monoclinic (P21/c) ZrO2 with Sc on 6.25% of the cation sites and H on 3.12% of the anion sites, stress-free, one quasi-random Zr30Sc2O62H2 cell
functional: r²SCAN+rVV10
lattice parameter β of the monoclinic cell: 99.4 °
volume/cation: 34.99 Å^3